r2SCAN+D3(BJ) gives C$_{10}$H$_{8}$N$_{2}$ in P2$_{1}$/c, No. 14 (+2% uniaxial strain along [001]) a strain-induced change in total energy of 0.086 meV atom⁻¹ and a stress along the uniaxial loading direction (positive for tension) of 0.171 GPa. SCAN+rVV10 predicts that lithium azide in R$\bar{3}$m, No. 166 (+3.38% shear strain between [0001] and [1-100]) has a strain-induced change in total energy of -1.013 meV atom⁻¹ and a shear stress τ of -0.910 GPa. r2SCAN gives BaCuZn$_{2}$ in Cmcm, No. 63 (+1% biaxial strain in the (100) plane) a strain-induced change in total energy of 1.030 meV atom⁻¹ and a mean in-plane normal stress in the tension-positive convention of 0.822 GPa. MACE-MPA-0 (machine-learned potential) gives Cs$_{2}$InH$_{5}$ in P4/mmm, No. 123 (-1% uniaxial strain along [110]) a strain-induced change in total energy of 0.115 meV atom⁻¹ and a stress along the uniaxial loading direction (positive for tension) of -0.162 GPa. PET-OMat-S (machine-learned potential) predicts that Ta5C3P2 in R-3m (+3% uniaxial strain along [0001]) has a strain-induced change in total energy of 5.265 meV atom⁻¹ and a stress along the uniaxial loading direction (positive for tension) of 5.080 GPa. PET-OMat-S (machine-learned potential) predicts that Y2C3 in I-43d (-2% uniaxial strain along [110]) has a strain-induced change in total energy of 0.776 meV atom⁻¹ and a stress along the uniaxial loading direction (positive for tension) of -2.692 GPa. PBEsol gives In$_{2}$AlN$_{3}$ in P3m1, No. 156 (+1.5% uniaxial strain along [0001]) a strain-induced change in total energy of 2.209 meV atom⁻¹ and a stress along the uniaxial loading direction (positive for tension) of 3.685 GPa. r2SCAN+rVV10 gives PbC2O4 in C2/c (-0.8% biaxial strain in the (010) plane) a strain-induced change in total energy of 0.516 meV atom⁻¹ and a mean in-plane normal stress in the tension-positive convention of -0.579 GPa. MS-B86bl predicts that PtLi7 in Fm-3m (+1% biaxial strain in the (001) plane) has a strain-induced change in total energy of 0.127 meV atom⁻¹ and a mean in-plane normal stress in the tension-positive convention of 0.322 GPa. PET-OMat-S (machine-learned potential) predicts that Zr$_{4}$PSe$_{5}$ in C2/m, No. 12 (+2.4% biaxial strain in the (001) plane, other dimensions held) has a strain-induced change in total energy of 11.95 meV atom⁻¹ and a mean in-plane normal stress in the tension-positive convention of 3.208 GPa. PET-OMAD-S (machine-learned potential) predicts that Ag$_{12}$In$_{3}$Bi in Im$\bar{3}$m, No. 229 (-3.6% uniaxial strain along [001]) has a strain-induced change in total energy of 2.074 meV atom⁻¹ and a stress along the uniaxial loading direction (positive for tension) of -0.830 GPa. SevenNet-l3i5 (machine-learned potential) gives NbMoCr$_{2}$N$_{2}$ in P4mm, No. 99 (-1% biaxial strain in the (001) plane) a strain-induced change in total energy of 2.762 meV atom⁻¹ and a mean in-plane normal stress in the tension-positive convention of -3.932 GPa. MACE-MPA-0 (machine-learned potential) predicts that L11 PtCu (-1.5% uniaxial strain along [11-20]) has a strain-induced change in total energy of 2.376 meV atom⁻¹ and a stress along the uniaxial loading direction (positive for tension) of -3.750 GPa. rVV10 gives C3H6CrN2O6 in P21/m (-0.75% biaxial strain in the (001) plane) a strain-induced change in total energy of 0.126 meV atom⁻¹ and a mean in-plane normal stress in the tension-positive convention of -0.250 GPa. PET-OMat-S (machine-learned potential) predicts that a nanosheet of InSiTe$_{3}$ (+3% biaxial strain in its plane) has a strain-induced change in total energy of 13.79 meV atom⁻¹ and an average in-plane stress (tensile positive) of 1.558 N/m. r2SCAN predicts that CuAgGeS$_{3}$ in Cm, No. 8 (-2.25% biaxial strain in the (001) plane) has a strain-induced change in total energy of 5.567 meV atom⁻¹ and a mean in-plane normal stress in the tension-positive convention of -1.898 GPa.